At the DD-r2SCAN level, Zn(Si) in β-Si3N4 (net spin 2 μB at charge 0 and 1 μB at charge -1) (remark: such values missed their lab check) shows a vertical emission energy if radiative (electron capture at charge 0) of 4.85 eV and a vertical photoionization energy (hole release from charge 0) of 2.10 eV.

At the HSE06 level, C on O's site in monoclinic HfO2 [P21/c] (on the O site with 4 Hf neighbours at a mean 2.20 Å, net spin 0 μB at charge 0 and 1 μB at charge -1) (remark: one charge is never the lowest (negative U); a lower electronic state was found; the host also self-traps holes; such energies were too low in their lab check) shows a vertical emission energy if radiative (hole capture at charge -1) of 0.90 eV.

At the r²SCAN level, P(O) in α-quartz SiO2 (net spin 0 μB at charge +3 and 1 μB at charge +2) (remark: it has rearranged away from the named sites; one charge is never the lowest (negative U); a lower electronic state was found; an unsure charge correction; such energies were too low in their lab check) shows a vertical emission energy if radiative (electron capture at charge +3) of 3.73 eV and a vertical photoionization energy (hole release from charge +3) of 2.88 eV.

At the DD-r2SCAN level, the (Va(Si)–Cl(i)) defect complex in diamond cubic Si (net spin 1 μB at charge +2 and 0 μB at charge +1) (remark: may be a broken-symmetry spin state; such values missed their lab check) shows a vertical emission energy if radiative (electron capture at charge +2) of 0.99 eV, a vertical photoionization energy (electron release from charge +1) of 1.14 eV and a vertical photoionization energy (hole release from charge +2) of 0.16 eV.

At the DD-r2SCAN level, B(i) in 4H-SiC [P63mc] (net spin 0 μB at charge +3 and 1 μB at charge +2, in a metastable form at charge +3) (remark: such values missed their lab check) shows a vertical emission energy if radiative (electron capture at charge +3) of 2.14 eV, a vertical photoionization energy (electron release from charge +2) of 3.23 eV, a vertical emission energy if radiative (hole capture at charge +2) of 0.28 eV and a vertical photoionization energy (hole release from charge +3) of 1.36 eV.

At the HSE06 level, a technetium substitutional on gallium in β-gallium(III) oxide [C2/m, no. 12] (on Ga bonded to 6 O at 2.00 Å on average, magnetization 3 μB per cell at charge +1 and 2 μB per cell at charge 0) (remark: the host also self-traps holes; such energies were too low in their lab check) shows a vertical emission energy if radiative (hole capture at charge 0) of 2.70 eV.